Compound; Symmetry; System; Method; Remark; Result
YPd; Cmcm, #63; -; r2SCAN + Boltzmann transport; this method missed its lab check; "a-axis electron mean free path at 295 K, ρλ/ρph 8.02 nm; λb at 295 K, electron mean free path from (ρλ)_b/ρph,b 8.47 nm; c-axis electron mean free path at 295 K, ρλ/ρph 8.09 nm; current-weighted average electronic mean free path in the a direction at 295 K 8.90 nm; current-weighted electron mean free path along the b axis at 295 K 8.85 nm; λe along c (current-weighted, T = 295 K) 8.72 nm"
gas-phase reaction Al(dmamp)3 → Al(dmamp)2 + dmamp; -; dmamp: 1-dimethylamino-2-methyl-2-propoxo; a collision-limit estimate on ωB97M(2)//PBE0-D3(BJ); not checked against measurements; "log₁₀ of the upper-bound high-pressure-limit rate coefficient in s⁻¹ at 200 °C -34.5; log₁₀ of the upper-bound high-pressure-limit rate coefficient in s⁻¹ at 300 °C -24.7; log₁₀ of the upper-bound high-pressure-limit rate coefficient in s⁻¹ at 400 °C -17.8"
gas-phase reaction CH3CH(CH3)CHC(CH3)CH3 → CH3C(CH3)CHC(CH3)CH3 + H; -; -; a collision-limit estimate on PBE0-D3(BJ) with Lindemann falloff; not checked against measurements; log10 of the upper-bound first-order rate constant (s⁻¹) at 300 °C under 100 Pa of N2 -13.2
SiGe (F-43m) with N replacing 0.926% of the Si atoms (2.2×10²⁰ cm⁻³); -; periodically doped ordered alloy, neutral impurities, r2SCAN cell parameters from before doping, excluding SOC; LAK on r2SCAN geometries; not checked against measurements; "total spin moment per impurity 0.97 μB; N magnetic moment 0.03 μB; magnetic moment on the neighbours of N 0.27 μB"
bare TiN(100); -; "reaction MoOF4 → MoOF3* + F* at a full inhibitor layer of bis(dimethylamino)dimethylsilane (bound by SiMe2(NMe2)2 → SiC4H12N* + C2H6N*; 1.1 per nm²), 1.78 nm² cell, gas at 10 Pa"; transition-state theory on r2SCAN+rVV10; "not checked against measurements; its electronic state is in doubt; the product can fall back, so it assumes a further step that takes 1 s; with estimated vibrations"; "log₁₀ of the net reaction rate per surface site (s⁻¹) at 250 °C, side reactions ignored -1.8; log₁₀ of the net reaction rate per surface site (s⁻¹) at 400 °C, side reactions ignored -1.3; log₁₀ of the net reaction rate per surface site (s⁻¹) at 550 °C, side reactions ignored -1.0"
isolated system of one neutral calcium atom and one neutral mercury atom; -; for the lowest-energy unrestricted determinant found; scalar-relativistic CCSD(T); unlike r2SCAN's; "Nα − Nβ at R = 2.2 Å 0.00; Nα − Nβ at R = 2.4 Å 0.00"
amorphous SiO2 with 4.1 OH/nm²; -; "reaction [C4H7O2]* + MoO2Cl2 → Cl* + [C4H7O2]MoO2Cl at a full inhibitor layer of butanoic acid (bound by nPrCOOH + OH* → C4H7O2* + H2O; 3.4 per nm²), 1.45 nm² periodic slab model"; r2SCAN+rVV10; "one patch of a glass that a learned potential made; the slab has a lower form"; "r‡(Mo–O) for the reacting atoms 2.38 Å; r‡(Cl–Si) for the reacting atoms 2.31 Å; r‡(Mo–Cl) for the reacting atoms 2.58 Å; r‡(O–Si) for the reacting atoms 2.33 Å"
rhombohedral AlF3; -; Fe_i; HSE06; this charge state isn't settled; "d_min(Fe–F), q = +2 2.02 Å; d_min(Fe–F), q = +1 2.12 Å"
bare Cu(111); -; butylamine adsorbed, 0.88 nm² cell; RPBE//r2SCAN+rVV10; not checked against measurements; energy change on adsorption of the intact molecule (negative if bound) 0.07 eV
bare, unpassivated (001) surface of the monoclinic polymorph of HfO2; -; C atom (bonded to 2 C and N) of intact adsorbed aniline, θ = 0.95 nm⁻²; PBEsol ΔSCF on r2SCAN+rVV10 geometries; "not checked against measurements; the surface is metastable, as it has a lower form"; C 1s BE shift from C bonded to N and 2 C in aniline vapor 0.12 eV
tBuNH2 adsorbed on bare Ir(111); -; 0.98 intact molecules per nm²; r2SCAN+rVV10; -; "shortest N(adsorbate)-Ir(surface) bond length 2.17 Å; largest change in C-N bond length on adsorption 0.035 Å; largest change in C–C bond distance upon adsorption -0.015 Å"
gas-phase reaction V(OiPr)4 + H2O → V(OH)(OiPr)3 + iPrOH; -; -; transition-state theory on ωB97M-V//PBE0-D3(BJ); "not checked against measurements; the saddle lies below the separated products; the barrier from the reactants' complex may be much higher"; "log10 of the pseudo-first-order rate constant in s⁻¹ at 100 Pa of co-reactant and 200 °C -0.4; log10 of the pseudo-first-order rate constant in s⁻¹ at 100 Pa of co-reactant and 300 °C 0.1; log10 of the pseudo-first-order rate constant in s⁻¹ at 100 Pa of co-reactant and 400 °C 0.4"
the gas-phase dissociative ionization e⁻ + Si(OH)3(OEt) → Si(OH)2(OEt) + OH⁺ + 2 e⁻; -; -; PBE0-D3(BJ)//ωB97X-D3(BJ); not checked against measurements; thermochemical reaction threshold ΔE(0 K) 18.58 eV
gas-phase reaction [Sn(OMe)2]2 → 2 Sn(OMe)2; -; -; a collision-limit estimate on ωB97M-V//PBE0-D3(BJ); not checked against measurements; "log₁₀ of the upper-bound high-pressure-limit rate coefficient in s⁻¹ at 200 °C 0.4; log₁₀ of the upper-bound high-pressure-limit rate coefficient in s⁻¹ at 300 °C 3.8; log₁₀ of the upper-bound high-pressure-limit rate coefficient in s⁻¹ at 400 °C 6.1"
amorphous Y2Si2O7; -; reaction Y-O + H2O → Y-OH + H-O of one molecule with one Y-O bond, at one 2.37 Å bond picked as typical, with the attacked Y bonded to 7 O, and the leaving O to 1 Si and 2 Y at angles of 87° and 129° to the bond; r2SCAN+rVV10; "this method missed its lab check on reaction energies; a learned potential made the glass; other bonds change too; the search is unsure in glasses with a metal; the attacked bond doesn't fully break"; "ΔrG at 25 °C and gas partial pressures of 1 bar each 0.51 eV; ΔrG at 400 °C and gas partial pressures of 1 bar each 1.16 eV; ΔrG at 900 °C and gas partial pressures of 1 bar each 1.99 eV"
amorphous indium gallium zinc oxide with an atomic ratio of In:Ga:Zn = 1:3:2; -; "O atom (bonded to 2 Ga and 1 Zn; 2.90 Å from the defect) at interstitial H (charge +1; as a hydroxyl; nearest metals Ga at 2.3 Å, Zn at 2.4 Å, Ga at 3.3 Å, Zn at 3.3 Å and Zn at 3.4 Å)"; HSE06 on r2SCAN geometries; "such values missed their lab check; a learned potential made the glass"; oxygen-17 quadrupolar coupling C_Q 6.47 MHz